DFT results

NiPtSr2 (Amm2) by DFT-r2SCAN => avg. Im ε_inter for λ from 800 to 2500 nm 20
Th2Fe17 (R-3m) by DFT-r2SCAN => avg. Im ε_inter for λ from 800 to 2500 nm 44
CuSbZr2 (P21/m) by DFT-r2SCAN => avg. Im ε_inter for λ from 800 to 2500 nm 22
Al2Au3 (Pnma) by DFT-r2SCAN => avg. Im ε_inter for λ from 800 to 2500 nm 62
Au3GaPd4 (I4/mmm) by DFT-r2SCAN => avg. Im ε_inter for λ from 800 to 2500 nm 58
CaInNSr2 (P4/mmm) by r2SCAN+rVV10 => avg. Im ε_inter for λ from 800 to 2500 nm 12
Chevrel phase LuMo6S8 by DFT-r2SCAN => avg. Im ε_inter for λ from 800 to 2500 nm 2.8
CaCuMg2 (P4/nmm) by DFT-r2SCAN => avg. Im ε_inter for λ from 800 to 2500 nm 38
Ru2ZnZr (P4/mmm) by DFT-r2SCAN => avg. Im ε_inter for λ from 800 to 2500 nm 36
Pd8SrZn4 (I4/mmm) by DFT-r2SCAN => avg. Im ε_inter for λ from 800 to 2500 nm 32
Ir2ZnZr (P4/mmm) by DFT-r2SCAN => avg. Im ε_inter for λ from 800 to 2500 nm 23
Al3PtY (Pnma) by DFT-r2SCAN => avg. Im ε_inter for λ from 800 to 2500 nm 31
Ru4ScTa3 (Pmmm) by DFT-r2SCAN => avg. Im ε_inter for λ from 800 to 2500 nm 28
AlCuPdZr (P-3m1) by DFT-r2SCAN => avg. Im ε_inter for λ from 800 to 2500 nm 25
IrRu4V5 (P4/mmm) by DFT-r2SCAN => avg. Im ε_inter for λ from 800 to 2500 nm 55
AlLa3Ru3 (Cmcm) by DFT-r2SCAN => avg. Im ε_inter for λ from 800 to 2500 nm 40
CaHfPt2Ti (I-4m2) by DFT-r2SCAN => avg. Im ε_inter for λ from 800 to 2500 nm 31
La2MgNi3Ge4 (P-4m2) by DFT-r2SCAN => avg. Im ε_inter for λ from 800 to 2500 nm 24
Ba2Pt5Si4 (C2/m) by DFT-r2SCAN => avg. Im ε_inter for λ from 800 to 2500 nm 23
Ag7In2Sr3 (R-3m) by DFT-r2SCAN => avg. Im ε_inter for λ from 800 to 2500 nm 51
SbTiV (Pmmn) by DFT-r2SCAN => avg. Im ε_inter for λ from 800 to 2500 nm 33
Ru2Ta (Pnma) by DFT-r2SCAN => avg. Im ε_inter for λ from 800 to 2500 nm 46
C5Sc8 (C2/m) by DFT-r2SCAN => avg. Im ε_inter for λ from 800 to 2500 nm 12
Au2Ca5Ga (I4/mcm) by DFT-r2SCAN => avg. Im ε_inter for λ from 800 to 2500 nm 35
Ca2Ir (C2/m) by DFT-r2SCAN => avg. Im ε_inter for λ from 800 to 2500 nm 23
BaPt4Ge4 (I4/m) by DFT-r2SCAN => avg. Im ε_inter for λ from 800 to 2500 nm 21
BiPd8Si2 (C2/m) by DFT-r2SCAN => avg. Im ε_inter for λ from 800 to 2500 nm 33
LuPd2Si (Pnma) by DFT-r2SCAN => avg. Im ε_inter for λ from 800 to 2500 nm 31
Hf3NiSi3 (C2/m) by DFT-r2SCAN => avg. Im ε_inter for λ from 800 to 2500 nm 34
NiPtRh2 (I-4m2) by DFT-r2SCAN => avg. Im ε_inter for λ from 800 to 2500 nm 87
Ir2S6Ta9 (P-62m) by DFT-r2SCAN => avg. Im ε_inter for λ from 800 to 2500 nm 29
AgLaMnSi2 (I-4m2) by DFT-r2SCAN => avg. Im ε_inter for λ from 800 to 2500 nm 21